Computed values

With LAK on r2SCAN geometries, we obtain for an O atom (bonded to 2 In and 2 Ga; 2.79 Å from the defect) at an O vacancy holding one H (charge -1; as H on metal; the missing O was bonded to 1 In, 1 Ga and 1 Zn; nearest metals Ga at 1.8 Å, Zn at 2.1 Å, In at 2.6 Å, Zn at 2.7 Å and Zn at 3.3 Å) in amorphous InGaZnO4 (remark: such values missed their lab check; a learned potential made the glass; it may ionize in a larger cell; metals trap two of the electrons, and in HSE06 such forms are almost never as stable as charge +1; includes a lasting rearrangement of the glass) a quadrupole coupling C_Q of ¹⁷O of 1.76 MHz.